HgAs₂O₆ (P-31m, no. 162), (10-12) face, against: water
functional: band alignment (HSE06, as a correction to r2SCAN)
height of the HSE06 conduction band edge above the water reduction level at pH 7: -1.73 eV
VBM offset below the O₂/H₂O redox level at pH 7 (HSE06): 3.22 eV
HSE06 minimum band-edge margin for overall water splitting at neutral pH: -1.73 eV